crystal, system, method, remark, result
bare Ir(111) facet, "reaction Me* + H* → CH4 (ligand's removal by adsorbed hydrogen; following CH4 → Me* + H*), 1.02 nm² slab cell", transition-state theory on r2SCAN+rVV10, not checked against measurements, log10 of the rate constant in s⁻¹ at 100 °C 4.4; log10 of the rate constant in s⁻¹ at 200 °C 6.4; log10 of the rate constant in s⁻¹ at 300 °C 7.6; log10 of the rate constant in s⁻¹ at 400 °C 8.5
"hydroxylated (-111) surface of monoclinic HfO2, bearing 2.3 terminal and 2.3 bridging OH groups per square nanometre", "reaction O-H* + SiH2(NEt2)2 → O-SiH2(NEt2)* + HNEt2 (first ligand exchange), 1.31 nm² slab cell", transition-state theory on rev-vdW-DF2//r2SCAN+rVV10, r2SCAN+rVV10 missed its lab check on barriers; a barrierless path may exist; a higher saddle may lie on the way; a lower path may exist; the products lie above the transition state; the reference surface relaxed to a lower form, log10 of the rate constant in s⁻¹ from the adsorbed state at 100 °C 10.5; log10 of the rate constant in s⁻¹ from the adsorbed state at 200 °C 10.9; log10 of the rate constant in s⁻¹ from the adsorbed state at 300 °C 11.1; log10 of the rate constant in s⁻¹ from the adsorbed state at 400 °C 11.3
"Si(001)-(2×1), bare except at the reaction site", "reaction CH2CH(CH3)2* → H* + CH2C(CH3)2(g) (β-hydride elimination; the group's β H atom goes to a surface Si atom that is two bonds from its site) at the two atoms of one dimer (Si-CH2CH(CH3)2 and Si-H), 2.36 nm² slab cell", transition-state theory on r2SCAN+rVV10, "not checked against measurements; a state with two lone dangling bonds may have a lower, spin-polarized form; the products lie above the transition state", log10 of the rate constant in s⁻¹ at 400 °C 4.8; log10 of the rate constant in s⁻¹ at 600 °C 6.8; log10 of the rate constant in s⁻¹ at 800 °C 8.1; log10 of the rate constant in s⁻¹ at 1000 °C 8.9
clean germanium (001) surface with a 2×1 reconstruction, "reaction Si (second layer) + Ge (top layer) → Si (top layer) + Ge (second layer) (direct exchange between the top two layers; the two bonded atoms swap places directly, with no adatom or vacancy to help), 2.56 nm² slab cell", transition-state theory on HSE06-D3(BJ)//r2SCAN+rVV10, not checked against measurements, log10 of the rate constant in s⁻¹ at 300 °C -2.6; log10 of the rate constant in s⁻¹ at 400 °C -0.2; log10 of the rate constant in s⁻¹ at 500 °C 1.6
"Ge(100)-(2×1):H, one H per surface dimer atom", "reaction Ge-H* + TiCl4 → Ge-TiCl3* + HCl (ligand exchange on a hydrogen-ended surface), 1.28 nm² slab cell", transition-state theory on rev-vdW-DF2//r2SCAN+rVV10, not checked against measurements, log10 of the rate constant in s⁻¹ from the adsorbed state at 300 °C 2.2; log10 of the rate constant in s⁻¹ from the adsorbed state at 400 °C 3.8
amorphous SiO2 with 4.1 OH/nm², "reaction O-H* + O-Hf(OH)3* → (O)2Hf(OH)2* + H2O (condensation; following O-H* + HfCl4 → O-HfCl3* + HCl and then O-HfCl3* + H2O → O-HfCl2(OH)* + HCl and then O-HfCl2(OH)* + H2O → O-HfCl(OH)2* + HCl and then O-HfCl(OH)2* + H2O → O-Hf(OH)3* + HCl; the grafted Hf is bonded to one O and one OH of the surface), 1.45 nm² slab cell", transition-state theory on r2SCAN+rVV10, not checked against measurements; may be largely strain; one patch of a glass that a learned potential made; the products lie above the transition state, log10 of the rate constant in s⁻¹ at 100 °C 7.6; log10 of the rate constant in s⁻¹ at 200 °C 8.5; log10 of the rate constant in s⁻¹ at 300 °C 9.1; log10 of the rate constant in s⁻¹ at 400 °C 9.5
clean Si(001)-2×1 with a single As atom at the nearest non-bonded equivalent surface site, "reaction PH3(g) → PH2* + H* (dissociative adsorption) at the two atoms of one dimer (bare Si and bare Si), 2.36 nm² slab cell", transition-state theory on RPBE//r2SCAN+rVV10, r2SCAN+rVV10 missed its lab check on barriers; the adsorbed state is at another site, log10 of the rate constant in s⁻¹ from the adsorbed state at 400 °C 7.8; log10 of the rate constant in s⁻¹ from the adsorbed state at 600 °C 8.9; log10 of the rate constant in s⁻¹ from the adsorbed state at 800 °C 9.6; log10 of the rate constant in s⁻¹ from the adsorbed state at 1000 °C 10.0
amorphous Si3N4 with 4.3 NH2 and 4.3 NH per nm², "reaction NH2* + aniline → NHPh* + NH3 (surface group's replacement), periodic cell with a 1.16 nm² cross section", transition-state theory on r2SCAN+rVV10, not checked against measurements; a lower path may exist; its edge-sharing tetrahedra may be unusually reactive; one patch of a glass that a learned potential made, log10 of the rate constant (s⁻¹) for reaction from the adsorbed state at 100 °C -11.2; log10 of the rate constant (s⁻¹) for reaction from the adsorbed state at 200 °C -6.1; log10 of the rate constant (s⁻¹) for reaction from the adsorbed state at 300 °C -2.8; log10 of the rate constant (s⁻¹) for reaction from the adsorbed state at 400 °C -0.5
clean silicon (001) surface with a 2×1 reconstruction, "reaction BH3(g) → BH2* + H* (dissociative adsorption; BH2 goes to the Si atom and H to the P atom) at the two atoms of one dimer (bare Si and bare P), 2.36 nm² slab cell", transition-state theory on rev-vdW-DF2//r2SCAN+rVV10, r2SCAN+rVV10 missed its lab check on barriers; a lower path may exist, log10 of the rate constant in s⁻¹ from the adsorbed state at 400 °C 7.0; log10 of the rate constant in s⁻¹ from the adsorbed state at 600 °C 8.6; log10 of the rate constant in s⁻¹ from the adsorbed state at 800 °C 9.7; log10 of the rate constant in s⁻¹ from the adsorbed state at 1000 °C 10.4
amorphous InGaZnO4 with 6.9 OH/nm², "reaction O-SiH2(NEt2)* + H2O → O-SiH2(OH)* + HNEt2 (co-reactant's ligand exchange; following O-H* + SiH2(NEt2)2 → O-SiH2(NEt2)* + HNEt2; the grafted Si is bonded to one O of the surface), 1.16 nm² slab cell", transition-state theory on HSE06-D3(BJ)//r2SCAN+rVV10, r2SCAN+rVV10 missed its lab check on barriers; a lower path may exist; one patch of a glass that a learned potential made, log10 of the rate constant in s⁻¹ from the adsorbed state at 300 °C 3.6; log10 of the rate constant in s⁻¹ from the adsorbed state at 400 °C 4.8
"amorphous Si2N2O with 1.7 NH2, 3.4 OH and 3.4 NH per nm²", "reaction NH2* + H2O2 → OOH* + NH3 (surface group's replacement), 1.18 nm² cell", transition-state theory on r2SCAN+rVV10, not checked against measurements; its edge-sharing tetrahedra may be unusually reactive; one patch of a glass that a learned potential made, log10 of the rate constant in s⁻¹ from the adsorbed state at 300 °C 5.1; log10 of the rate constant in s⁻¹ from the adsorbed state at 400 °C 6.0
"AlN(10-10), with one NH2 on each top Al and one H on each top N", "reaction N-AlMe(OiPr)* + H → N-AlMe* + iPrOH (ligand's removal by a hydrogen atom; following N-H* + AlMe2(OiPr) → N-AlMe(OiPr)* + CH4; the grafted Al is bonded to one N and one NH2 of the surface), 0.93 nm² cell", transition-state theory on r2SCAN+rVV10, not checked against measurements; the products lie above the transition state, log10 of the rate constant in s⁻¹ from the adsorbed state at 300 °C 6.9; log10 of the rate constant in s⁻¹ from the adsorbed state at 400 °C 7.7